Simulation summary

Calculations on one impact of a neutral 25 eV Ne atom on rearranged form of amorphous Si3N4 with NH2 and NH (incident along the normal, on a line that passes 1.12 Å from N 4.2 Å below the top and 0.41 Å from Si 5.2 Å below the top, slab at 0 K, depths below the host's highest atom, negative above it) with r2SCAN molecular dynamics (remark: one trajectory, not a mean; a learned potential made the glass) yield a kinetic energy of the substrate at t = 0.8 fs of 0.00 eV, a kinetic energy of the substrate at t = 5 fs of 0.00 eV, a kinetic energy of the substrate at t = 9.3 fs of 0.00 eV, a kinetic energy of the substrate at t = 13.5 fs of 0.01 eV, a kinetic energy of the substrate at t = 17.7 fs of 0.01 eV and a kinetic energy of the substrate at t = 21.9 fs of 0.02 eV. Calculations on Cr on Bi's site in rhombohedral Bi2Se3 (R-3m) (with the pure elements as reservoirs) with r2SCAN+rVV10 with HSE06 band edges (remark: not checked against measurements) yield a defect formation energy at mid-gap of -0.44 eV and an energetically most favorable charge state, Fermi level halfway between VBM and CBM of 0.00 e. With r2SCAN+rVV10, we obtain for the band of the Si-O stretch of O bonded to Hf and Si (mixed with the symmetric Hf-O stretch of O bonded to Hf and Si; the highest in wavenumber of 3 such; one mode per cell) at the reacting site after the step O-H* + (O)2HfCl2* → (O)3HfCl* + HCl (earlier: HfCl4 binds at O-H and loses Cl as HCl, then the grafted group loses Cl as HCl to another O-H) on amorphous SiO2 with 4.1 OH per nm² (1.5 nm² cell) (remark: one small patch, and a learned potential made the glass; the product may have lower forms) a mean bond distance of the stretching bonds of 1.610 Å, a longitudinal interatomic force constant (Cartesian IFC) of the bond of 26.1 eV/Å² and a relative weight of the specified vibration in the band of 63 %. Calculations on an O atom (neighbours Ga at 1.85 Å (which has 4 O), Ga at 1.91 Å (4 O), In at 2.29 Å (5 O); 1.82 Å from the defect) at an O vacancy (charge +2; the missing O was bonded to 1 In, 2 Ga and 1 Zn; nearest metals Ga at 1.9 Å, Ga at 2.2 Å, Zn at 2.3 Å, In at 2.7 Å and Ga at 3.0 Å) in amorphous phase of In-Ga-Zn-O with 2:3:1 cation stoichiometry (spectrum broadened by 1 eV, photon energies calibrated using the experimental ZnO peak) with LAK with a full core hole on r2SCAN geometries (remark: not checked against measurements; a learned potential made the glass) yield an O K-edge absorption cross section at the 1st of 4 peaks of 1.03 Mb, an O K-edge XANES peak height (absolute cross section, 2nd of 4 peaks) of 0.80 Mb, an absolute height of the 3rd of 4 oxygen K-edge absorption peaks of 0.56 Mb and a peak absorption cross section σ_peak at the oxygen K edge (4th peak out of 4) of 0.41 Mb. With optB88-vdW//rev-vdW-DF2, we obtain for the surface dissociation step CCHCHC(ad) → 2 CHC(ad) on RuAl(110), Al/Ru termination (remark: the same calculation in rev-vdW-DF2 missed its lab check) an activation energy from the adsorbed reactant of 1.22 eV. Calculations on an O atom (bonded to 2 Ga and 1 Zn; 2.97 Å from the defect) at an O vacancy with one H 3.7 Å away (charge -1; as H on metal; the missing O was bonded to 1 Ga and 3 Zn; the metals nearest to the vacant site are Ga at 1.3 Å, Ga at 1.7 Å, Zn at 2.3 Å, Zn at 3.3 Å and Zn at 3.4 Å) in amorphous phase of In-Ga-Zn-O with 1:3:6 cation stoichiometry with r2SCAN (remark: such values missed their lab check; a learned potential made the glass; metals trap two of the electrons, and in HSE06 such forms are almost never as stable as charge +1) yield a ¹⁷O quadrupolar coupling constant C_Q of 4.53 MHz and an asymmetry parameter η of the electric field gradient tensor of 0.65. Calculations on an O vacancy with added F near the interface of amorphous ZrO2 on amorphous Al2O3 (5.2 Å into the amorphous Al2O3 from interface 1) with HSE06 (remark: one site in one model; a nearby site is lower; a lower state of another sort isn't counted; a lower structure may be missing; not checked against measurements) yield an energy change on passivation, atoms exchanged with F₂ molecules, Fermi level at midgap of amorphous ZrO₂ (negative if exothermic) of -6.17 eV and an energy of reaction for passivation from HF with 1/2 H₂ given off, Fermi energy at midgap of amorphous ZrO₂ (negative = exothermic) of -3.27 eV. With HSE06 on r2SCAN+rVV10 geometries, we obtain for Y-substituted polar orthorhombic Hf₀.₅Zr₀.₅O₂ with Y on 12.5% of cation sites and 3.12% of the O sites vacant to compensate it ((001) film, εxx = εyy = 0%, single SQS cell (Hf₁₄Zr₁₄Y₄O₆₂), lowest unconstrained switching pathway found, 32 f.u. switched) (remark: not checked against measurements) a polarisation switching barrier of 59.7 meV per formula unit. With HSE06 ΔSCF on r2SCAN+rVV10 geometries, we obtain for an O atom (in CH3O3S; bonded to S; accepting an H bond from O; one of 2 alike) of the adsorbed product of the step OH* + MeSO3H → O3SMe* + H2O on hydroxylated rutile SnO₂(110) with terminal OH groups at 4.7 per nm² and bridging OH groups at 4.7 per nm² (surface coverage 0.78 nm⁻²) (remark: not checked against measurements; the product may have lower forms) an O 1s binding energy shift relative to O bonded to S in gas-phase methanesulfonic acid of -1.40 eV. With HSE06, we obtain for the Sc_Al–Va_N pair in wurtzite AlN (charge 0, spin 1/2, about Cs symmetry, nucleus: Al with 3 N at 1.88 to 1.90 Å, 2.93 Å from the atom with the most spin) an e²qQ/h of ²⁷Al of 10.7 MHz, a ηQ of 0.32, a net spin within the atom's Voronoi cell of 0.042 electrons, a s-projected spin magnetization within the atom's PAW sphere of -0.004 electrons, a PAW-sphere p spin population of the atom of -0.003 electrons and a d-orbital spin population in the atom's PAW sphere of 0.006 electrons. Calculations on the aqueous cleavage of the Si-Ge bond of SiH3-GeH3 (a cluster model of SiGe) by water (helped by H3PO4) (3 further explicit waters, etchant at 1 mol/L, direct path with no adduct) with PBE0-D3(BJ)/SMD//B3LYP-D4 (remark: this method missed its lab check; the change with temperature is unreliable; ωB97M-V's barriers for Ge and SiGe are far above those from measured etch rates) yield a log10 of the Eyring rate constant per bond (s⁻¹) at 80 °C and 1 M etchant of -5.9 and a log10 of the Eyring rate constant per bond (s⁻¹) at 160 °C and 1 M etchant of -4.1. Calculations on La on Hf's site next to La on Hf's site in HfSiO4 (I41/amd) (charge -1, spin 1/2, about C2h symmetry, nucleus: O with 1 Si at 1.61 Å and 2 La at 2.33 to 2.38 Å, with the most spin, mean of 2 alike) with r2SCAN on HSE06 geometries (remark: in a test radical the isotropic part was over 25% off the all-electron value) yield a Fermi contact hyperfine coupling a_iso of ¹⁷O of -25.8 MHz and an anisotropic ¹⁷O hyperfine coupling constant b (A∥ = a + 2b) of -33.9 MHz. Calculations on Ni diffusing interstitially in MgO (Fm3̄m) (path: the lowest for long-range travel, charge +2) with HSE06 (remark: a rival form or path lies close; the supercell may bias an open shell's anisotropy; not checked against measurements) yield a dE_m/dε for in-plane biaxial strain, (001) plane (ε > 0 in tension, min. over orientations) of -296 meV/%, a highest slope of migration energy vs. tensile biaxial strain in the (001) plane among hop orientations of 139 meV/%, a (∂Em/∂ε)_min over orientations, uniaxial stress along [110], tension positive of -148 meV/% and an upper limit over orientations of the slope of hopping barrier versus tensile strain, uniaxial loading along [110] of 66 meV/%. With PW6B95-D3(BJ)//ωB97X-D3(BJ), we obtain for the gas-phase protolysis PtF5I + HI → PtF4I2 + HF (remark: the same calculation in ωB97M-V missed its lab check on transition metals' reaction enthalpies; strong spin-orbit coupling is left out) a ΔrH(298 K) of -151.0 kJ/mol. Calculations on the ligand transfer F* + SiBr4 → Br* + SiFBr3, which hands Br to a top Hf atom (originally bonded to 6 F) on (100)-oriented HfF₄ surface (A = 1.52 nm² per surface cell) with transition-state theory on r2SCAN+rVV10 (remark: this method missed its lab check on barriers) yield a log10 of the rate per vacant site in s⁻¹ for barrier crossing from the gas phase, 1 Torr and 150 °C of -3.3, a log10 of the rate per vacant site in s⁻¹ for barrier crossing from the gas phase, 1 Torr and 250 °C of -2.7, a log10 of the rate per vacant site in s⁻¹ for barrier crossing from the gas phase, 1 Torr and 350 °C of -2.3, a log10 of the first-order rate constant in s⁻¹ for reaction of the adsorbed reactant at 150 °C of 2.5, a log10 of the first-order rate constant in s⁻¹ for reaction of the adsorbed reactant at 250 °C of 4.3 and a log10 of the first-order rate constant in s⁻¹ for reaction of the adsorbed reactant at 350 °C of 5.5. With RPBE ΔSCF on r2SCAN+rVV10 geometries, we obtain for a surface Rh atom (bonded to 9 Rh, and to C of the adsorbate; level with the adsorbate-free surface's top heavy atom) beside intact adsorbed RuCp2 on clean Rh(111) surface (surface coverage 1.01 nm⁻²) (remark: its lab check passed, but had no case like this; partly dissociated, with a bond stretched by over 18%; at best metastable, as a reacted form is lower) a Rh 3d5/2 core-level binding energy (CLBE, Fermi-level reference, aligned to one measured peak) of 307.03 eV and a Rh 3d5/2 relative binding energy (substrate line set to zero) of -0.19 eV. Calculations on an O atom (bonded to 3 Ga; 2.92 Å from the defect) at interstitial H (charge -1; as H on metal; nearest metals Ga at 1.5 Å, Ga at 2.6 Å, Ga at 2.6 Å, Ga at 2.7 Å and Ga at 3.4 Å) in Ga₂O₃ (amorphous) with HSE06 on r2SCAN geometries (remark: such values missed their lab check; a learned potential made the glass; usually not the lowest form at this charge) yield a ¹⁷O quadrupolar coupling constant C_Q of 5.16 MHz. Calculations on the reaction Y(OCH3)2* + CH3OH(g) → Y(OCH3)3* + H* (on O) at a top Y atom (originally bonded to 5 O) on bare bixbyite-type Y₂O₃(111) (A = 1.94 nm² per surface cell) with HSE06-D3(BJ)//r2SCAN+rVV10 (remark: not checked against measurements) yield a ligand uptake energy (negative = exothermic) of -1.97 eV. Calculations on Au in solid solution in Ni₂Al₃ (P3̄m1) (chemical potentials bounded by the elemental phases or spontaneous vacancy formation, competing compounds not considered) with optB86b-vdW on r2SCAN geometries (remark: the same calculation in r2SCAN missed its lab check; this route is in doubt) yield an equilibrium activation energy Q for diffusion via Ni vacancies in the Ni-rich limit, measured from its lowest-energy site of 5.23 eV, a Ni-rich equilibrium activation enthalpy of diffusion via V_Al, with its most stable site as the zero of energy of 2.70 eV, an Al-rich equilibrium activation enthalpy of diffusion via V_Ni, with its most stable site as the zero of energy of 2.93 eV and an equilibrium activation energy Q for diffusion via Al vacancies in the Al-rich limit, measured from its lowest-energy site of 5.54 eV. With r2SCAN, we obtain for an ordered alloy with S on 1 of 16 Ru sites in Ru (P63/mmc) (neutral Ru15S cell of symmetry Pm, in tension along [0001], other stresses relaxed) (remark: the cell distorts with no load, and only one orientation of that was followed) a separation of the ruthenium–sulfur neighbours most extended by the load at 9.4% applied tensile strain of 3.126 Å, a separation of the ruthenium–sulfur neighbours most extended by the load at 10% applied tensile strain of 3.154 Å and a separation of the ruthenium–sulfur neighbours most extended by the load at 12.5% applied tensile strain of 3.289 Å. Calculations on the reaction Si3H8* → SiH3SiH2SiH2* + H* on Si-terminated NbSi2(10-12) precovered with 7.8 CH3O per nm² (1.53 nm² cell) with rev-vdW-DF2 (remark: this method missed its lab check on clean surfaces' barriers; the surface itself rearranges; an adsorbed state may be short-lived; it may split as it lands; the barrier may be too high, as the path starts above the reactants' lowest state; the layer rearranges into a higher form than its reference, and a lower one may exist) yield an activation energy from the adsorbed reactant of 1.88 eV. With r2SCAN, we obtain for an O atom (bonded to 4 Zn; 3.33 Å from the defect) at an O vacancy (charge +2; the missing O was bonded to 1 Ga and 3 Zn; nearest metals Zn at 2.3 Å, Zn at 2.4 Å, Zn at 2.6 Å, Ga at 3.0 Å and Zn at 3.4 Å) in amorphous phase of In-Ga-Zn-O with 2:1:3 cation stoichiometry (remark: not checked against measurements; a learned potential made the glass; without the cell's charged background, about 0.2 eV higher per unit of positive charge; with the core hole its sign may differ) an O 1s BE shift (initial state only) vs. mean O BE of the defect-free film of 0.21 eV and a defect-induced initial-state shift in the O 1s binding energy of the same atom of 0.12 eV. Calculations on the Ga_In–Va_In pair in cubic In₂O₃ (In sites: CN = 6 to O, d_avg = 2.19 Å, and CN = 6 to O, d_avg = 2.19 Å, M = 2 μB (q = +1), 1 μB (q = 0)) with r2SCAN (remark: the same atoms are lower as another defect; such energies were too low in their lab check) yield a vertical photoluminescence energy for electron capture at charge +1 of 0.95 eV. Calculations on the reaction MoOF4* → MoOF3* + F* on Mo(110) precovered with 10.7 O per nm² (1.12 nm² cell) with harmonic transition-state theory on RPBE//rev-vdW-DF2 (remark: the layer rearranges into a higher form than its reference, and a lower one may exist; an adsorbed state may be short-lived; the layer has a lower arrangement that the search missed; the reactant is unbound in this method, so this means little) yield a log10 of the forward rate coefficient in s⁻¹ at 200 °C of 13.0, a log10 of the forward rate coefficient in s⁻¹ at 300 °C of 13.1 and a log10 of the forward rate coefficient in s⁻¹ at 400 °C of 13.1. With harmonic transition-state theory on RPBE//rev-vdW-DF2, we obtain for the dissociation of SiHCl₃* into SiCl₃* and H* on the Si-terminated C54 TiSi₂(111) surface precovered with 10.3 Cl atoms/nm² (lateral cell area: 1.36 nm²) (remark: the surface itself rearranges; the layer rearranges into a lower form than its reference; the layer has a lower arrangement that the search missed; the barrier may be too high, as the path starts above the reactants' lowest state; counts from the reactant's rearranged layer; the top may be too high, as its layer is in a higher form than the reactant's; may include a further rebuilding of the surface; a lower path, on which other bonds change too, may exist; may be too fast, as any rise to the separated fragments isn't counted; the reactant is unbound in this method, so this means little) a log10 of the forward rate coefficient in s⁻¹ at 200 °C of -5.3, a log10 of the forward rate coefficient in s⁻¹ at 300 °C of -2.1 and a log10 of the forward rate coefficient in s⁻¹ at 400 °C of 0.2. Calculations on the RuOF₃ + GeH₃F abstraction channel of the gas-phase RuOF₄ + GeH₃ reaction with PBE0-D3(BJ)//ωB97X-D3(BJ) (remark: the same calculation in ωB97M-V missed its lab check on transition metals' reaction enthalpies) yield a ΔrH(298 K) of -238.9 kJ/mol. With HSE06, we obtain for Tc_Ti in rutile (TiO₂) (charge 0, spin 3/2, about D2h symmetry, nucleus: Tc with 6 O at 1.99 to 2.00 Å, part of the defect and with the most spin) (remark: transition-metal guests' couplings missed their lab check; the orbital term is left out, and may be large) an A_iso(⁹⁹Tc) of -330 MHz and a ⁹⁹Tc dipolar hyperfine constant b (A∥ = a + 2b) of 3.73 MHz. With RPBE-D3//r2SCAN+rVV10, we obtain for ZnEt2 adsorbed on bare amorphous HfO2 (coverage 0.84 per nm², reacted: split into ZnC2H5 (on O) and C2H5 (on Hf), 1 Zn-C bond opened) (remark: not checked against measurements; one small patch, and a learned potential made the glass; other products may be lower) an E_ads for reactive adsorption from the gas phase (negative if exothermic) of -1.65 eV. With HSE06-D3(BJ) on r2SCAN+rVV10 geometries, we obtain for one C guest atom on a free-standing graphene sheet with a one-ring, six-atom pore whose 6 pore-edge carbons each hold one H (remark: barely checked against measurements; a lower site may be missing; a lower state that displaces an atom of the sheet isn't counted) an adsorption energy at the most favorable site (isolated-atom reference, positive if exothermic) of 3.55 eV and an energy relative to an adatom on the pristine sheet, at its deepest site of -2.58 eV. Calculations on Pt_In in zinc-blende InP (charge +1, spin 1, about Cs symmetry, nucleus: In with 4 P at 2.55 to 2.60 Å, 4.15 Å from the atom with the most spin, mean of 2 alike) with DD-PBE0 on HSE06 geometries (remark: the ground state is unsure; the isotropic part lacks core polarization) yield a ¹¹⁵In isotropic hyperfine constant of 25.0 MHz and a ¹¹⁵In dipolar hyperfine coupling T (A∥ = A_iso + 2T) of 4.74 MHz. Calculations on N on O's site next to P on Ge's site in alpha-quartz GeO2 (P3121) (charge 0, C1 symmetry, local vibrational mode: the 2nd highest of 7) with r2SCAN (remark: its lab check passed, but had no case like this; may lie within the host's longitudinal optical band) yield an isotopic shift in harmonic frequency on replacing the defect's ¹⁴N with ¹⁵N of -1.2 cm⁻¹. Calculations on Si substitutional at the S site of freestanding single-layer 1T-ZrS₂ with r2SCAN+rVV10 + spin-orbit coupling (remark: depends on the cell's size; a carrier spreads over the cell; one charge is never the lowest in HSE06 (negative U); such values missed their lab check) yield a (0/1−) CTL above the VBM of 1.55 eV, a (0/1−) CTL below the CBM of -0.06 eV and an absolute (0/-1) transition level (vacuum level = 0) of -5.21 eV.